Calculated properties

With GGA-PBEsol, we obtain for Sc2BiO2 (I4/mmm) a ΔH$_f$ of -2.64 eV per atom.
Calculations on In$_2$Ag (No. 225) with LAK yield a ΔH$_f$ of -0.02 eV per atom.
With mBEEF, we obtain for Cu2HgSnSeSTe2 (P1) (remark: doubtful: it includes the strain energy of another functional's geometry) a ΔH$_f$ of -0.24 eV per atom.
Calculations on HfZrRu2Sn2 (P-4m2) with SCAN+rVV10 yield a ΔH$_f$ of -0.45 eV per atom.
Calculations on PdBa$_2$O$_4$ (No. 65) with GGA-PBEsol yield a ΔH$_f$ of -1.76 eV per atom.
Calculations on Al$_2$Ni$_3$ZnHf$_2$ (No. 115) with optB86b-vdW yield a ΔH$_f$ of -0.55 eV per atom.
Calculations on Sn$_2$CN$_4$ (No. 41) with GGA-PBEsol yield a ΔH$_f$ of 0.28 eV per atom.
With HSE, we obtain for NbNi5 (F-43m) a ΔH$_f$ of -0.06 eV per atom.
Calculations on Au$_3$AgLi$_4$S$_4$ (No. 12) with GGA-PBEsol yield a ΔH$_f$ of -0.71 eV per atom.
Calculations on AlZr$_2$ (No. 140) with r²SCAN yield a ΔH$_f$ of -0.37 eV per atom.
With SCAN+rVV10, we obtain for Ta$_2$O$_3$ (No. 15) a ΔH$_f$ of -2.49 eV per atom.
With r²SCAN, we obtain for Cs4Mg2SnSi (Amm2) a ΔH$_f$ of -0.13 eV per atom.